First-principles data

bare monoclinic ZrO2(-111), surface Zr atom (bonded to 5 O, and to Cl of the adsorbate; 1.0 Å below the adsorbate-free surface's top heavy atom; one of 2 alike) beside the adsorbed product of the step SiCl3* → SiCl2* + Cl* (earlier: Si2Cl6 dissociates at its bond to SiCl3; SiCl3 = trichlorosilyl), coverage 0.75 per nm² / HSE06 ΔSCF on r2SCAN+rVV10 geometries (remark: its lab check passed, but had no case like this; its calibration, in a metal, may not carry over; the product may have lower forms; less sure for a transition metal in a compound) / core-level Zr 3d5/2 binding energy (from the vacuum level of the adsorbate-free surface, calibrated to one measured line) 187.09 eV